Substitutional Ta on the Ir site at the 1/2⟨110⟩ edge dislocation in cubic Ir (space group Fm-3m) (Burgers vector 1/2⟨110⟩, line along ⟨112⟩, glide plane (111), one defect per 9.4 Å of line) was studied in PBEsol, where its distance from Ta to its nearest atom (in the bulk) equals 2.71 Å and its Löwdin charge of Ta (in the bulk) equals 0.08 e.
A Br atom (bonded to Hf, and to Mo of the surface) of intact adsorbed HfBr4 on Mo(110), with half a layer of O in threefold hollows (2×1) (coverage 0.89 per nm²) was studied in PBEsol ΔSCF on r2SCAN+rVV10 geometries (remark: its lab check passed, but had no case like this; partly dissociated, with a bond stretched by over 18%), where its core-level Br 3d5/2 binding energy (from the Fermi level, calibrated to one measured line) equals 69.21 eV.
a free-standing (001) slab of polar orthorhombic (Pca21) HfO2 with 8 cation layers (polar axis c, bare, faces named by its polarization as cut) was studied in r2SCAN+rVV10 (remark: not checked against measurements; the film left that phase as it relaxed, and what it became depends on the search), where its mean cation Bader charge in cation layer 7 (counted from the polarization's positive face) equals 2.65 e and its mean cation Bader charge in cation layer 8 (counted from the polarization's positive face) equals 2.58 e.
Randomly distributed O interstitials in orthorhombic TiSi2 (space group Cmcm) (12.1 per 100 lattice sites) was studied in r2SCAN on PBEsol geometries (remark: a cell changed shape, which a film might not allow), where its density of states at the Fermi level equals 0.36 states/(eV atom).
Within r2SCAN+rVV10, one CO2 molecule on a defect-free, unsupported hexagonal SiO2 bilayer membrane (in its physisorption well) is found to have a shortest distance from the molecule's O to the sheet's O of 3.19 Å, a longest C-O bond length in the molecule of 1.169 Å, a largest displacement of an atom of the sheet of 0.03 Å and a net spin moment of 0.00 μB.
gaseous CrO2H(OiPr) (name: hydrido(isopropoxo)dioxochromium) was studied in binary-encounter-Bethe (BEB) theory on Hartree-Fock orbitals with an ωB97M-V threshold (remark: not checked against measurements; its ionization threshold is unsure; Hartree-Fock's electronic state may differ from DFT's), where its peak total electron-impact ionization cross section equals 14.4 Å² and its electron energy at the peak of the ionization cross section equals 92 eV.
Within r2SCAN-D4//ωB97X-D3(BJ), the gas-phase dissociative ionization e⁻ + TaEtCl3 → TaCl3 + C2H5⁺ + 2 e⁻ (remark: not checked against measurements; a ground state's spin is unsure) is found to have a thermochemical threshold energy at 0 K of 10.86 eV.
Within HSE06, a vacancy on the silicon sublattice (VSi) in 4H-SiC (on the quasi-cubic site of Si, net spin 2 μB at charge -2 and 1 μB at charge -3) is found to have a mass-weighted displacement ΔQ between the charge states (-2/-3) of 0.70 amu^½ Å and a largest displacement of an atom between the charge states (-2/-3) of 0.07 Å.
Within r2SCAN+rVV10, a free-standing (-111) slab of monoclinic (P21/c) Hf0.5Zr0.5O2 with 5 cation layers (Hf and Zr in alternate planes, with 1 H2O taken up on each face per 44 Å² cell) (remark: not checked against measurements; sensitive to the arrangement of H) is found to have a mean cation Bader charge in cation layer 1 (counted from the face with the higher vacuum level) of 2.66 e, a mean cation Bader charge in cation layer 2 (counted from the face with the higher vacuum level) of 2.67 e, a mean cation Bader charge in cation layer 3 (counted from the face with the higher vacuum level) of 2.66 e, a mean cation Bader charge in cation layer 4 (counted from the face with the higher vacuum level) of 2.66 e and a mean cation Bader charge in cation layer 5 (counted from the face with the higher vacuum level) of 2.65 e.
titanium-doped ZrO2 in the polar Pca2_1 phase, Ti on 6.25% of cation sites ((111) film at +3% biaxial strain, one quasi-random Zr30Ti2O64 cell, uniform polarization reversal through the tetragonal structure) was studied in HSE06 on r2SCAN+rVV10 geometries (remark: not checked against measurements; the polar phase is strongly distorted), where its switching barrier equals 22.3 meV per formula unit.
Bi_S point defect in suspended monolayer 1T-HfS2 was studied in dielectric-dependent range-separated hybrid r2SCAN (remark: a further charge may be stable), where its most stable charge with Fermi level in mid gap equals 1 e, its highest stable charge equals 2 e and its lowest stable charge equals -1 e.
orthorhombic RhSi (space group Pnma) (0.2 at.% excess Si) was studied in PBEsol + transition-state theory with r2SCAN vibrations (remark: the same calculation in r2SCAN missed its lab check on diffusion in compounds; a lower path may exist), where its Arrhenius activation energy at 300 °C of the net-transport (not tracer) diffusivity of whole formula units (along a) equals 3.31 eV, its log10 of the net-transport (not tracer) diffusivity of whole formula units in cm²/s at 100 °C (along a) equals -46.5, its log10 of the net-transport (not tracer) diffusivity of whole formula units in cm²/s at 300 °C (along a) equals -31.5 and its log10 of the net-transport (not tracer) diffusivity of whole formula units in cm²/s at 400 °C (along a) equals -27.1.
Within HSE06, N-doped amorphous Ga-Zn-O (one N_O, Ga:Zn = 1:5) (at an O site originally bonded to Ga at 1.82 Å, Ga at 1.84 Å, Zn at 1.98 Å) (remark: a learned potential made the glass; not checked against measurements, and a related check on crystals missed; a single hole may be bound too weakly; one site in one model) is found to have a transition level below conduction band (+1/0) of 2.36 eV, a transition level below conduction band (0/-1) of 1.26 eV, a transition level above valence band (+1/0) of 0.15 eV and a transition level above valence band (0/-1) of 1.25 eV.
the H3PO4-promoted cleavage of the Si–F bond by H2O in aqueous Si(OSiH3)3–F (a model cluster for fluorinated SiO2) (3 further explicit waters, etchant at 1 mol/L, associative path) was studied in PBE0-D3(BJ)/SMD//B3LYP-D4 (remark: this method missed its lab check; the change with temperature is unreliable), where its log10 of the Eyring rate per bond in s⁻¹ (80 °C, 1 mol/L of etchant) equals 0.4 and its log10 of the Eyring rate per bond in s⁻¹ (160 °C, 1 mol/L of etchant) equals 0.6.
Within harmonic transition-state theory on optB88-vdW//rev-vdW-DF2, the reaction Al(acac)I2* → AlI2* + acac* on Al-terminated θ-CuAl2(001) (acac: acetylacetonate) (remark: the same calculation in rev-vdW-DF2 missed its lab check on barriers; DFT didn't follow the whole path) is found to have a log10 of the reaction probability per collision from the gas (300 °C) of 0.0.
Within r2SCAN + defect scattering theory, off-center substitutional C at the Al site in tetragonal Al3Zr (space group I4/mmm) (the 4e Al site, D023 structure) (remark: not checked against measurements) is found to have a residual resistivity in the dilute limit (averaged over directions) of 19.5 μΩ cm per at.%, a residual resistivity in the dilute limit (along a) of 14.3 μΩ cm per at.% and a residual resistivity in the dilute limit (along c) of 29.7 μΩ cm per at.%.
Within harmonic transition-state theory on r2SCAN+rVV10//rev-vdW-DF2, the reaction C2H6* → 2 CH3* on Ni-terminated δ-Ni2Si(100) (axes b < a < c) (remark: the same calculation in rev-vdW-DF2 missed its lab check on barriers) is found to have a log10 of the forward rate constant in s⁻¹ (200 °C) of -7.3, a log10 of the forward rate constant in s⁻¹ (300 °C) of -4.0, a log10 of the forward rate constant in s⁻¹ (400 °C) of -1.6, a log10 of the backward rate constant in s⁻¹ (300 °C, per site at unit coverages) of -2.7 and a log10 of the reaction probability per collision from the gas (300 °C) of -14.6.
Within PBE0-D3(BJ)/SMD//B3LYP-D4, the aqueous cleavage of the Si-O bond of C8H24O4Si4 (SMILES C[Si]1(C)O[Si](C)(C)O[Si:1](C)(C)[O:2][Si](C)(C)O1, between its mapped atoms) by acid hydrolysis with H3O⁺ (3 further explicit waters, etchant at 1 mol/L, associative path) (remark: this method missed its lab check; the change with temperature is unreliable; probably too high, as the hydronium must stay beside the bond) is found to have a log10 of the Eyring rate per bond in s⁻¹ (80 °C, 1 mol/L of etchant) of -3.5 and a log10 of the Eyring rate per bond in s⁻¹ (160 °C, 1 mol/L of etchant) of -2.5.
gaseous Al(OMe)2 (name: dimethoxoaluminium) was studied in ωB97M-V//ωB97X-D3(BJ), where its Al 3s share of the orbital emptied by vertical ionization equals 49 %, its Al 3p share of the orbital emptied by vertical ionization equals 24 %, its O 2p share of the orbital emptied by vertical ionization equals 14 %, its share of the orbital emptied by vertical ionization that lies outside the free atoms' occupied shells equals 6 % and its root-mean-square radius of the orbital emptied by vertical ionization equals 1.7 Å.
Within RPBE//r2SCAN+rVV10, the reaction Ta(NMe2)5 → Ta(NMe2)4* + NMe2* (dissociative adsorption) on bare amorphous InGaZnO4 (1.16 nm² cell) (remark: not checked against measurements; one patch of a glass that a learned potential made) is found to have an adsorption energy before reaction (negative if bound) of 0.12 eV.
an intermediate of the gas-phase ligand exchange ScBr3 + AlH(CH3)2 → ScHBr2 + Al(CH3)2Br (singlet, with both the old and the new bonds) was studied in r2SCAN-D4//ωB97X-D3(BJ) (remark: not checked against measurements), where its enthalpy at 298 K relative to the separated reactants equals -154.0 kJ/mol.
A (331)-oriented surface of cubic NiSi2 (space group Fm-3m) (outer planes as cut: Si/Ni/Si/Si at depths of 0.0/0.3/0.6/1.2 Å) was studied in r2SCAN+rVV10//rev-vdW-DF2 (remark: not checked against measurements), where its work function equals 4.87 eV. Experimentally, NiSi2 (Fm-3m) has a work function of 5.03 eV.
one Ni atom on free-standing monolayer h-BN with a four-atom hole (one N and its three neighbours) whose 6 rim atoms each carry one H (where it lands, in a periodic sheet of 74 atoms) was studied in HSE06+rVV10 on r2SCAN+rVV10 geometries, where its highest filled level relative to the vacuum (on the atom's side) equals -4.26 eV and its lowest empty level relative to the vacuum (on the atom's side) equals -2.28 eV.
O3 adsorbed on Rh(111) with a precoverage of 3.0 CH2CHCH2 nm⁻² (1.01 nm² cell) was studied in optB88-vdW//rev-vdW-DF2 (remark: the same calculation in rev-vdW-DF2 missed its lab check on clean surfaces; includes a transfer of charge that depends on the cell, and is probably overstated; an adsorbed state may be short-lived; only a state on top of the layer, and a chemisorbed one may have been missed; it may split as it lands), where its adsorption energy (negative if bound) equals -0.99 eV.